Computed values

Ge₂Ir₄Si₂Zr₃ (Immm), 193Ir nuclear gamma resonance (NGR) spectrum; r2SCAN; Ir quadrupole splitting -2.00 mm/s; Vzz(Ir) -12.9 ×10²¹ V/m²; asymmetry parameter η of the Ir EFG tensor 0.18
NaCoPO₄ (sodium cobalt phosphate) (P2₁/c), at 300 K; r2SCAN+U; κL 2.4 W/mK; kL (no isotope scattering) 2.4 W/mK; phonon thermal conductivity κph in grains of size 100 nm 1.9 W/mK; lattice thermal diffusivity αL 1.2 mm²/s; anharmonic phonon linewidth as a percentage of phonon frequency (weighted by heat capacity) 3.0
O₈P₂W (C2/m), substitutional S on the O site, site 4i at 0.01 0 0.76, in the growth that favours it most; r2SCAN+rVV10 with HSE06 band edges; defect formation energy of the +1 charge state for EF at the valence band edge -0.67 eV; defect formation energy of the 0 charge state for EF at the valence band edge 0.65 eV
Y3MnAlS7 (P63); r2SCAN+SOC; Mn orbital magnetic moment (spin quantization axis along c) 0.006 μB; Mn orbital moment for magnetization along the a axis 0.006 μB
intermetallic Ca₂Pd₃PtGa₄ (P4̄m2); r2SCAN; Vzz(Pt) 5.97 ×10²¹ V/m²; asymmetry parameter η of the Pt EFG tensor 0.00
La2Mg4IrAu (Amm2); r2SCAN; Vzz(Ir) 30.7 ×10²¹ V/m²; asymmetry parameter η of the Ir EFG tensor 0.78; Ir quadrupolar coupling constant CQ (absolute value) 606 MHz; highest ν_NQR(Ir) 332 MHz; Vzz(Au) 27.0 ×10²¹ V/m²; asymmetry parameter η of the Au EFG tensor 0.60
ordered Hf₀.₅Ti₀.₅O₂ (P2/c), O vacancy, site 4g at 0.24 0.08 0.59; HSE06 (remark: further charges may be stable); (+/0) charge transition level below the CBM 0.68 eV
As₃Co₄S₅ (R3); HSE06; largest magnitude of the magnetisation integrated over one Co-centred atomic sphere 0.99 μB